amorphous In-Ga-Zn oxide (In:Ga:Zn = 1:3:2), O atom (neighbours Ga at 1.82 Å (which has 4 O), Ga at 1.91 Å (6 O), Zn at 2.00 Å (5 O)), defect-free, quenched sample 1; HSE06 ΔSCF on r²SCAN geometries (remark: not checked against measurements; a learned potential made the glass); O 1s chemical shift in binding energy, referenced to the average of all O sites in the defect-free film: -0.20 eV
a-InZnO (In:Zn = 1:1), O atom (neighbours Zn at 2.00 Å (which has 4 O), Zn at 2.01 Å (4 O), In at 2.09 Å (5 O), In at 2.25 Å (6 O)), pristine, quenched model 4; LAK ΔSCF on r²SCAN geometries (remark: not checked against measurements; a learned potential made the glass); O 1s chemical shift in binding energy, referenced to the average of all O sites in the defect-free film: 0.07 eV
amorphous multicomponent oxide with In, Ga and Zn cations in a mole ratio of 10:1:1, O atom (neighbours In at 2.08 Å (which has 6 O), In at 2.18 Å (6 O), In at 2.26 Å (6 O), In at 2.63 Å (5 O); 2.6 Å from the defect) at an O vacancy (charge 0; the missing O was bonded to 2 In and 1 Zn; nearest metals In at 1.7 Å, In at 1.9 Å, Zn at 2.1 Å, In at 3.4 Å and In at 3.5 Å); HSE06 ΔSCF on r²SCAN geometries (remark: not checked against measurements; a learned potential made the glass; it may ionize in a larger cell); O 1s chemical shift in binding energy, referenced to the average of all O sites in the defect-free film: -0.39 eV
Al2O3 on indium-terminated (001) InP, O atom (bonded to 3 Al at 1.76 to 1.93 Å; 5.7 Å into the amorphous Al2O3 from the interface) in a stack; PBEsol ΔSCF on HSE06 geometries (remark: atoms' shifts narrowly missed their lab check; one small model of the interface); O 1s binding energy shift relative to the average inside the amorphous Al2O3: -0.55 eV; initial-state (IS) term of the O 1s core-level shift (CLS) with the mean line inside the amorphous Al2O3 taken as zero: -0.40 eV; core-hole screening contribution to the O 1s shift with respect to the average line in the interior of the amorphous Al2O3: -0.15 eV
InGaZnO4 (amorphous), O atom (neighbours Ga at 1.89 Å (which has 6 O), In at 2.11 Å (5 O), In at 2.26 Å (4 O); 2.88 Å from the defect) at an O vacancy (charge 0; the missing O was bonded to 2 In and 1 Ga; nearest metals Ga at 1.7 Å, In at 1.9 Å, In at 2.7 Å, In at 3.5 Å and In at 3.6 Å); HSE06 ΔSCF on r²SCAN geometries (remark: not checked against measurements; a learned potential made the glass); O 1s chemical shift in binding energy, referenced to the average of all O sites in the defect-free film: -1.28 eV
amorphous multicomponent oxide with In, Ga and Zn cations in a mole ratio of 1:4:1, O atom (neighbours Ga at 1.83 Å (which has 5 O), Ga at 1.90 Å (3 O), Ga at 1.92 Å (5 O); 2.64 Å from the defect) at an O vacancy holding one H (charge -1; as H on metal; the missing O was bonded to 1 In and 2 Ga; nearest metals Ga at 1.4 Å, In at 1.9 Å, Ga at 2.1 Å, In at 3.4 Å and Ga at 3.5 Å); HSE06 ΔSCF on r²SCAN geometries (remark: not checked against measurements; a learned potential made the glass; metals trap two of the electrons, and in HSE06 such forms are almost never as stable as charge +1; without the cell's charged background, about 0.2 eV higher per unit of positive charge); O 1s chemical shift in binding energy, referenced to the average of all O sites in the defect-free film: -0.46 eV
Si4O5N2 on Si(001), O atom (bonded to 2 Si at 1.62 to 1.67 Å with an angle of 129°; 1.9 Å from the defect's centre; 5.2 Å into the amorphous Si4O5N2 from the interface) at a Si dangling bond (backed by two N and one O) with added F (charge 0; 4.1 Å into the amorphous Si4O5N2 from the interface) in a stack; HSE06 ΔSCF (remark: atoms' shifts narrowly missed their lab check; one small model of the interface); O 1s binding energy shift relative to the average inside the defect-free amorphous Si4O5N2: 0.56 eV
Mo(110)-(2×1) with 0.5 ML of O in threefold hollow sites, O atom (bonded to H and S; donating an H bond to O) of intact adsorbed MeSO3H, surface coverage 0.89 nm⁻²; RPBE ΔSCF on r²SCAN+rVV10 geometries (remark: not checked against measurements; at best metastable, as a reacted form is lower); core-level O 1s binding-energy shift (relative to O bonded to H and S in gaseous MeSO3H, after adding the adsorbate-free surface's work function): -2.05 eV
quartz (O2Si) (P3_221), F_O-B_Si, charge 0, atom: O with 1 B at 1.37 Å and 1 Si at 1.62 Å, 1.4 Å from the defect; PBEsol ΔSCF on r²SCAN geometries (remark: such values missed their lab check); O 1s BE shift vs. pristine crystal: -0.06 eV
TiN(001)/HfO2(010)/TiN(001) heterostructure with HfO2 in the monoclinic phase, O atom (bonded to 4 Hf at 2.13 to 2.46 Å and 1 Ti at 2.30 Å; 2.2 Å into the monoclinic HfO2(010) from the electrode's outer plane) in a stack; PBEsol ΔSCF on r²SCAN geometries (remark: atoms' shifts narrowly missed their lab check; one small model of the interface; the stack has a lower, rebuilt form; the shift's zero is unsure by a few tenths of an eV); O 1s core-level shift with respect to the mean binding energy 3–5.5 Å from the metal in m-HfO2(010): 0.54 eV; O 1s core-level shift in the initial-state approximation, relative to the average for atoms 3 to 5.5 Å from the metal in monoclinic HfO2(010): 0.96 eV; final-state (screening) contribution to the O 1s binding energy shift with respect to the average in monoclinic HfO2(010) at 3–5.5 Å from the metal: -0.42 eV
amorphous multicomponent oxide with In, Ga and Zn cations in a mole ratio of 2:1:1, O atom (neighbours Ga at 1.98 Å (which has 5 O), Ga at 2.04 Å (5 O), Zn at 2.11 Å (4 O), In at 2.15 Å (5 O); 2.53 Å from the defect) at an O vacancy holding one H (charge +1; as H on metal; the missing O was bonded to 1 In, 1 Ga and 1 Zn; nearest metals Zn at 1.7 Å, In at 2.1 Å, Ga at 2.5 Å, Ga at 3.0 Å and Zn at 3.6 Å); HSE06 ΔSCF on r²SCAN geometries (remark: not checked against measurements; a learned potential made the glass; includes a lasting rearrangement of the glass; without the cell's charged background, about 0.2 eV higher per unit of positive charge); O 1s chemical shift in binding energy, referenced to the average of all O sites in the defect-free film: 0.37 eV
a-InZnO (In:Zn = 5:1), O atom (neighbours In at 2.08 Å (which has 5 O), In at 2.21 Å (6 O), In at 2.28 Å (6 O), In at 2.61 Å (5 O); 3.07 Å from the defect) at an O vacancy holding one H (charge +1; as H on metal; the missing O was bonded to 3 In; nearest metals In at 2.1 Å, In at 2.3 Å, In at 2.5 Å, In at 3.1 Å and In at 3.2 Å); HSE06 ΔSCF on r²SCAN geometries (remark: not checked against measurements; a learned potential made the glass; without the cell's charged background, about 0.2 eV higher per unit of positive charge); O 1s chemical shift in binding energy, referenced to the average of all O sites in the defect-free film: -0.23 eV
amorphous In-Ga-Zn oxide (In:Ga:Zn = 2:1:2), O atom (neighbours Ga at 1.90 Å (which has 3 O), In at 2.21 Å (5 O), In at 2.35 Å (6 O), In at 2.41 Å (6 O); 2.64 Å from the defect) at interstitial H (charge -1; as H on metal; nearest metals Ga at 1.6 Å, Ga at 2.1 Å, Zn at 2.9 Å, Ga at 3.2 Å and Ga at 3.2 Å); LAK ΔSCF on r²SCAN geometries (remark: not checked against measurements; a learned potential made the glass; usually not the lowest form at this charge; without the cell's charged background, about 0.2 eV higher per unit of positive charge); O 1s chemical shift in binding energy, referenced to the average of all O sites in the defect-free film: -0.11 eV
Al2O3 on the cation-terminated In0.5Ga0.5As(001) surface, O atom (bonded to 1 Al at 1.75 Å and 1 Ga at 1.86 Å with an angle of 111°; 0.1 Å into the amorphous Al2O3 from the interface) in a stack; r²SCAN ΔSCF on HSE06 geometries (remark: atoms' shifts narrowly missed their lab check; one small model of the interface; the alloy is an ordered stand-in); O 1s binding energy shift relative to the average inside the amorphous Al2O3: -1.64 eV
sapphire (Al2O3), v_O-Ge_Al, charge +1, atom: O with 3 Al at 1.87 to 1.98 Å and 1 Ge at 1.91 Å, 1.9 Å from the defect; PBEsol ΔSCF on r²SCAN geometries (remark: such values missed their lab check); O 1s BE shift vs. pristine crystal: 0.39 eV
orthorhombic-phase Hf0.5Zr0.5O2 layer contacted on both sides by tungsten (001), O atom (bonded to 2 Zr at 2.11 to 2.25 Å and 2 Hf at 2.21 to 2.34 Å; 4.3 Å into the orthorhombic Hf0.5Zr0.5O2 from the electrode's outer plane that the polarization points away from) in a stack; r²SCAN ΔSCF (remark: atoms' shifts narrowly missed their lab check; one small model of the interface; the shift's zero is unsure by a few tenths of an eV); shift in oxygen 1s binding energy from the average for orthorhombic-phase Hf0.5Zr0.5O2 lying 3 to 5.5 Å from the metal electrode: 0.03 eV
OZn, Si_Zn-Cu_Zn, charge +1, atom: O with 1 Si at 1.63 Å and 2 Zn at 2.03 to 2.04 Å, 1.6 Å from the defect; PBEsol ΔSCF on r²SCAN geometries (remark: such values missed their lab check); O 1s BE shift vs. pristine crystal: 1.07 eV
amorphous multicomponent oxide with In, Ga and Zn cations in a mole ratio of 1:1:2, O atom (neighbours Ga at 1.82 Å (which has 4 O), In at 2.09 Å (5 O), In at 2.13 Å (5 O); 2.74 Å from the defect) at an O vacancy (charge +2; the missing O was bonded to 1 In and 2 Ga; nearest metals In at 2.2 Å, Ga at 3.0 Å, Ga at 3.0 Å, Zn at 3.1 Å and Ga at 3.4 Å); LAK ΔSCF on r²SCAN geometries (remark: not checked against measurements; a learned potential made the glass; without the cell's charged background, about 0.2 eV higher per unit of positive charge); O 1s chemical shift in binding energy, referenced to the average of all O sites in the defect-free film: 0.04 eV
monoclinic O2Zr (P2_1/c), Ge_Zr defect, charge 0, atom: O with 1 Ge at 1.86 Å and 2 Zr at 2.08 to 2.19 Å, 1.9 Å from the defect; PBEsol ΔSCF on r²SCAN geometries (remark: such values missed their lab check); O 1s XPS chemical shift vs. the equivalent site in the defect-free crystal: 0.26 eV; O 1s XPS chemical shift vs. the mean of all oxygen sites in the defect-free crystal: 0.03 eV
amorphous In2O3, O atom (of those within 4 Å) whose 1s level changes most at an O vacancy (charge +2); r²SCAN ΔSCF (remark: not checked against measurements; a learned potential made the glass; without the cell's charged background, about 0.2 eV higher per unit of positive charge; some sites aren't minima in HSE06; some sites include a lasting rearrangement of the glass); O 1s core-level shift (CLS) averaged over 16 sites and referenced to the mean O binding energy in the defect-free film: 0.32 eV; XPS binding-energy shift of O 1s from the oxygen average in the defect-free film (lowest value among 16 sites): -0.54 eV; highest O 1s core-level shift among 16 sites, relative to the mean O 1s binding energy of the defect-free film: 1.05 eV; O 1s core-level shift (CLS) averaged over the 9 sites with 3 In as bonded neighbours and referenced to the mean O binding energy in the defect-free film: 0.09 eV; O 1s core-level shift (CLS) averaged over the 7 sites with 4 In as bonded neighbours and referenced to the mean O binding energy in the defect-free film: 0.61 eV
pristine cobalt (0001) substrate, O atom (in OH; bonded to H, and to 3 Co of the surface; one of 2 alike) of reacted H2O2 (split into 2 × OH (on Co)), surface coverage 1.19 nm⁻²; r²SCAN ΔSCF on r²SCAN+rVV10 geometries (remark: not checked against measurements; other products may be lower); O 1s core-level shift relative to O bonded to H and O in gas-phase H2O2 (adsorbate-free surface's work function added): -4.31 eV; initial-state part of the O 1s shift (relative to O bonded to H and O in gaseous H2O2, after adding the adsorbate-free surface's work function): -0.06 eV; final-state (screening) part of the O 1s shift (relative to O bonded to H and O in gaseous H2O2, after adding the adsorbate-free surface's work function): -4.25 eV
Al2O3 on Si(001) with an interfacial SiO2 layer, O atom (bonded to 3 Al at 1.76 to 1.98 Å; 4.8 Å into the amorphous Al2O3 from the SiO2/Al2O3 interface nearest the channel's lower face) in a stack; PBEsol ΔSCF on HSE06 geometries (remark: atoms' shifts narrowly missed their lab check; one small model of the interface; a final state kept from drawing electrons into an empty level; includes this model's interface dipole); shift in oxygen 1s binding energy from the average for atoms inside the amorphous SiO2 layer atop the channel: -0.07 eV; O 1s initial-state shift with respect to the average binding energy in the interior of the amorphous SiO2 on top of the channel: 0.42 eV; core-hole screening component of the oxygen 1s XPS shift from the mean peak position inside the amorphous SiO2 covering the channel's top face: -0.49 eV
pristine copper (111) substrate, O atom (bonded to C and Hf; one of 2 alike) of intact adsorbed Hf(OMe)4, surface coverage 1.14 nm⁻²; PBEsol ΔSCF on r²SCAN+rVV10 geometries (remark: not checked against measurements; the hole is probably overscreened in this small cell; a charge-transfer final state, so the main line may lie higher); core-level O 1s binding-energy shift (relative to O bonded to C and Hf in gaseous Hf(OMe)4, after adding the adsorbate-free surface's work function): -0.75 eV
amorphous SiO2 on amorphous InGaZnO4 (model 2), O atom (bonded to 2 Si at 1.59 to 1.62 Å with an angle of 133°; 4.9 Å from the defect's centre; 4.7 Å into the amorphous SiO2 from the interface) at an O vacancy (charge 0; 4.4 Å into the amorphous SiO2 from the interface) in a stack; r²SCAN ΔSCF on HSE06 geometries (remark: atoms' shifts narrowly missed their lab check; one small model of the interface; includes this model's interface dipole); O 1s binding energy shift relative to the average inside the defect-free amorphous InGaZnO4: 2.05 eV
Ga2O3 (amorphous), O atom (neighbours Ga at 1.87 Å (which has 4 O), Ga at 1.91 Å (4 O), Ga at 1.93 Å (5 O); 2.3 Å from the defect) at an O vacancy (charge +2; the missing O was bonded to 3 Ga; nearest metals Ga at 2.0 Å, Ga at 2.1 Å, Ga at 2.7 Å, Ga at 3.0 Å and Ga at 3.0 Å); HSE06 ΔSCF on r²SCAN geometries (remark: not checked against measurements; a learned potential made the glass; without the cell's charged background, about 0.2 eV higher per unit of positive charge); O 1s chemical shift in binding energy, referenced to the average of all O sites in the defect-free film: 0.73 eV
hydroxylated (0001) surface of hexagonal La2O3 with 10.0 OH groups per nm², O atom (in CH3O3S; bonded to S, and to 2 La of the surface; accepting an H bond from O) of the adsorbed product of the step OH* + MeSO3H → O3SMe* + H2O, surface coverage 0.83 nm⁻²; PBEsol ΔSCF on r²SCAN+rVV10 geometries (remark: not checked against measurements; one of several forms of this termination; the surface is metastable, as it has a lower form; the product may have lower forms; a little less sure, as it converged slowly); O 1s XPS chemical shift from O bound to S in gas-phase methanesulfonic acid (MSA): -2.36 eV
HfO4Zr (Pc), O_i-O_i, polar orthorhombic phase, Hf and Zr in alternate (001) planes, charge 0, on the O site with 2 Zr at 2.04 to 2.16 Å and 1 Hf at 2.13 Å, atom: O with 1 O at 1.46 Å, 2 Zr at 2.10 to 2.14 Å and 1 Hf at 2.66 Å, part of the defect; HSE06 ΔSCF on r²SCAN geometries (remark: such values missed their lab check); O 1s XPS chemical shift vs. the mean of all oxygen sites in the defect-free crystal: 2.43 eV
amorphous In-Ga oxide (In:Ga = 3:1), O atom (of a hydroxyl; neighbours In at 2.08 Å (which has 5 O), In at 2.19 Å (6 O); H at 0.970 Å; 0.97 Å from the defect) at interstitial H (charge +1; as a hydroxyl; nearest metals In at 2.6 Å, In at 2.6 Å, Ga at 2.8 Å, In at 2.8 Å and In at 3.2 Å); LAK ΔSCF on r²SCAN geometries (remark: a learned potential made the glass; includes a lasting rearrangement of the glass; without the cell's charged background, about 0.2 eV higher per unit of positive charge); O 1s chemical shift in binding energy, referenced to the average of all O sites in the defect-free film: 1.76 eV
chlorine-passivated Si(100)-2×1 surface with a single Cl on every dimer atom, O atom (in C4H10AlO; bonded to C and Al) of reacted AlMe2(OiPr) (split into C4H10AlClO (with Cl from the slab, with no bond to the surface) and CH3 (on Si)), surface coverage 0.85 nm⁻²; r²SCAN ΔSCF on r²SCAN+rVV10 geometries (remark: not checked against measurements; other products may be lower); O 1s XPS chemical shift vs. the O atom bonded to C and Al in gas-phase dimethylaluminium isopropoxide (DMAI): -0.56 eV; initial-state part of the O 1s shift (relative to O bonded to C and Al in gaseous AlMe2(OiPr)): 0.53 eV; final-state (screening) part of the O 1s shift (relative to O bonded to C and Al in gaseous AlMe2(OiPr)): -1.09 eV
pristine tungsten (110) substrate, O atom (bonded to C, and to W of the surface) of intact adsorbed CO, surface coverage 0.88 nm⁻²; PBEsol ΔSCF on r²SCAN+rVV10 geometries (remark: not checked against measurements); O 1s binding energy plus the adsorbate-free surface's work function minus the 1s binding energy of O bonded to C in gaseous CO: -6.67 eV
hydroxylated monoclinic HfO2(-111) surface (2.3 terminal OH/nm², 2.3 bridging OH/nm²), O atom (bonded to C, and to Hf of the surface; O-C 1.27 Å, O-surface Hf 2.20 Å) of intact adsorbed CoCp(CO)2, surface coverage 0.76 nm⁻²; HSE06 ΔSCF on r²SCAN+rVV10 geometries (remark: not checked against measurements; a bond of the surface opens); core-level O 1s binding-energy shift (relative to O bonded to C in gaseous CoCp(CO)2): -2.66 eV
amorphous In-Ga-Zn oxide (In:Ga:Zn = 3:1:1), O atom (neighbours In at 2.01 Å (which has 5 O), In at 2.07 Å (5 O), In at 2.08 Å (6 O); 2.83 Å from the defect) at an O vacancy (charge 0; the missing O was bonded to 3 In; nearest metals In at 1.7 Å, In at 1.8 Å, In at 2.2 Å, In at 3.2 Å and Ga at 3.6 Å); LAK ΔSCF on r²SCAN geometries (remark: not checked against measurements; a learned potential made the glass); O 1s chemical shift in binding energy, referenced to the average of all O sites in the defect-free film: -0.44 eV